DFT results

Compound, Symmetry, Method, Remark, Formation energy per atom [eV/atom], experiment
monoclinic PtSeSO8, Cm, rVV10, doubtful: it relaxed to a cell whose proportions differ from the given one's by over 8%, -0.73, -
trigonal Lu3As2Bi, P-3m1, HSE06 hybrid DFT, -, -1.41, -
Mg2CdZn2O5, R3m, r2SCAN meta-GGA, -, -2.00, -
trigonal Nb3MoS5Se3, P3m1, r2SCAN+D3(BJ), -, -1.09, -
tetragonal KAuTe2, P4/mbm, SCAN, -, -0.66, -
monoclinic Pt2Cu2AsPS4, Cm, PET-MAD-S 1.6 (machine-learned potential), -, -0.52, -
Lu2Sc2InN5, R3m, r2SCAN meta-GGA, -, -1.67, -
cubic Mn3Si, Pm-3n, TM, doubtful, -0.32, Mn3Si (Fm-3m): formation enthalpy -0.278 eV/atom (298 K)